DFT results

compound; space group; case; functional; remark; result
tetragonal MnAlSi; I4mm; Bi incorporated on the Si sublattice, 1/16 substitution; HSE06 hybrid DFT; doubtful; "total spin magnetic moment of the cell 0.393 μB; maximum atom-resolved spin moment 0.261 μB"
NiAs-type magnesium telluride; P63/mmc; Y incorporated on the Mg sublattice, 1/18 substitution; r2SCAN meta-GGA; doubtful; "total spin magnetic moment of the cell 0.499 μB; maximum atom-resolved spin moment 0.174 μB"
beta-K2SO4-type barium orthosilicate; -; Sb incorporated on the Si sublattice, 1/4 substitution; MS-PBEl; -; "total spin magnetic moment of the cell 0.999 μB; maximum atom-resolved spin moment 0.228 μB"
tetragonal RbClF; I4/mmm; neutral F interstitial, 30 atoms/cell; r2SCAN meta-GGA; -; "total spin magnetic moment of the cell 1 μB; maximum atom-resolved spin moment 0.485 μB"
monoclinic InWO4F; C2/m; P incorporated on the O sublattice (site 1 of 3), 1/16 substitution; r2SCAN meta-GGA; -; "total spin magnetic moment of the cell 1 μB; maximum atom-resolved spin moment 0.464 μB"
BiSeO; I4/mmm; As substituting for Se, 1 in 10; vdW-DF-cx; doubtful: the moment doesn't fit the electron count, so bands are partly filled on this k-mesh; "total spin magnetic moment of the cell 0.781 μB; maximum atom-resolved spin moment 0.202 μB"
cubic SiN2; Pa-3; Ag incorporated on the Si sublattice, 1/16 substitution; vdW-DF-cx; -; "total spin magnetic moment of the cell 0.999 μB; maximum atom-resolved spin moment 0.289 μB"
orthorhombic RbHg2InTe4; I222; neutral missing Rb atom, 32 atoms/cell; DFT-LDA; doubtful: the moment doesn't fit the electron count, so bands are partly filled on this k-mesh; "total spin magnetic moment of the cell 0.743 μB; maximum atom-resolved spin moment 0.085 μB"
cubic perovskite strontium metasilicate; -; Nb incorporated on the Si sublattice, 7.14% Nb substitution; r2SCAN meta-GGA; -; "total spin magnetic moment of the cell 1 μB; maximum atom-resolved spin moment 0.553 μB"
tetragonal Ru2CoNi2Al5; P4/mmm; neutral Al-on-Ni antisite, 40 atoms/cell; GGA-PBEsol; doubtful; total spin magnetic moment of the cell 1.695 μB
tetragonal K2AlH5; P4/mmm; Si incorporated on the Al sublattice, 1/4 substitution; r2SCAN meta-GGA; doubtful; "total spin magnetic moment of the cell 0.407 μB; maximum atom-resolved spin moment 0.011 μB"
tetragonal RuAl2; I4/mmm; Pb incorporated on the Ru sublattice, 11.1% Pb substitution; r2SCAN meta-GGA; -; "total spin magnetic moment of the cell 1.926 μB; maximum atom-resolved spin moment 0.361 μB"
tetragonal hafnium germanate; P4/nbm; Sc incorporated on the Hf sublattice, 1/8 substitution; r2SCAN+D3(BJ)-ATM; -; "total spin magnetic moment of the cell 1 μB; maximum atom-resolved spin moment 0.040 μB"
triclinic ZnInGaSe3Te; P1; neutral Ga-on-Te antisite, 35 atoms/cell; GGA-PBEsol; -; "total spin magnetic moment of the cell 1 μB; maximum atom-resolved spin moment 0.143 μB"
Ge; P-3m1; V substituting for Ge, 1 in 36; DFT-LDA; doubtful: the moment doesn't fit the electron count, so bands are partly filled on this k-mesh; "total spin magnetic moment of the cell 1.5 μB; maximum atom-resolved spin moment 1.448 μB"
Ga8Te4Se3S; P1; Pb substituting for Ga (site 3 of 8), 1 in 16; HSE06+D3(BJ); doubtful; "total spin magnetic moment of the cell 0.500 μB; maximum atom-resolved spin moment 0.075 μB"
monoclinic Ba2BiTaO6; -; Ru incorporated on the Ta sublattice, 1/4 substitution; r2SCAN meta-GGA; -; total spin magnetic moment of the cell 3 μB
trigonal In7GaSe6S2; P3m1; Cd incorporated on the In sublattice (site 2 of 7), 1/21 substitution; rVV10; doubtful: the moment doesn't fit the electron count, so bands are partly filled on this k-mesh; "total spin magnetic moment of the cell 0.556 μB; maximum atom-resolved spin moment 0.056 μB"
tetragonal bismuth sodium titanate; P4mm; Sn incorporated on the Bi sublattice, 1/4 substitution; HLE17; -; "total spin magnetic moment of the cell 1 μB; maximum atom-resolved spin moment 0.383 μB"
trigonal ZrRuI6; P31m; Sc incorporated on the Zr sublattice, 1/6 substitution; r2SCAN+D3(BJ); -; "total spin magnetic moment of the cell 1 μB; maximum atom-resolved spin moment 0.265 μB"
monoclinic Mg2Zn4S5Se; Cm; Ga incorporated on the Zn sublattice (site 2 of 4), 1/12 substitution; HSE06 hybrid DFT; doubtful; total spin magnetic moment of the cell 1 μB
rhombohedral LiLuC2O6; R-3; Ti incorporated on the Lu sublattice, 1/4 substitution; GGA-PBEsol; -; "total spin magnetic moment of the cell 1 μB; maximum atom-resolved spin moment 0.772 μB"
orthorhombic silver dicyanamide; Pnma; As incorporated on the C sublattice (site 2 of 2), 1/16 substitution; PBEsol+SOC; -; "total spin magnetic moment of the cell 1.002 μB; maximum atom-resolved spin moment 0.360 μB; maximum absolute site-resolved orbital moment m_orb 0.034 μB"
rhombohedral In3GaP4; R3m; Pb incorporated on the In sublattice (site 2 of 6), 1/18 substitution; GGA-PBEsol; doubtful; "total spin magnetic moment of the cell 0.462 μB; maximum atom-resolved spin moment 0.054 μB"